a free-standing (100) film of 8 cation layers cut from tetragonal (P42/nmc) Hf0.5Zr0.5O2, indexed on a 3.6 × 3.6 × 5.2 Å cell, Hf and Zr in alternate planes, with 1 × (3 O replaced by 2 N) on each face per 37 Å² cell by r2SCAN+rVV10 (remark: not checked against measurements; it may have no barrier to the lower form; only metastable) → interlayer relaxation between cation layers 1 and 2 relative to the bulk (numbered from the surface with the higher vacuum level) -7.3 %, interlayer relaxation between cation layers 2 and 3 relative to the bulk (numbered from the surface with the higher vacuum level) -5.2 %, interlayer relaxation between cation layers 3 and 4 relative to the bulk (numbered from the surface with the higher vacuum level) 2.8 %, interlayer relaxation between cation layers 4 and 5 relative to the bulk (numbered from the surface with the higher vacuum level) 1.3 %, interlayer relaxation between cation layers 5 and 6 relative to the bulk (numbered from the surface with the higher vacuum level) -0.9 %, interlayer relaxation between cation layers 6 and 7 relative to the bulk (numbered from the surface with the higher vacuum level) 8.1 %
free-standing (001) slab of tetragonal (P42/nmc) HfO2 with 6 cation layers, orientation given for a 3.6 × 3.6 × 5.2 Å bulk cell, each surface carrying 4 adsorbed H2O per 25 Å² by r2SCAN+rVV10 (remark: not checked against measurements; it may have no barrier to the lower form; only metastable) → Δd_1,2/d_bulk (cation layers counted from the surface, average of both surfaces) -0.2 %, Δd_2,3/d_bulk (cation layers counted from the surface, average of both surfaces) -0.1 %, Δd_3,4/d_bulk (cation layers counted from the surface, average of both surfaces) -0.1 %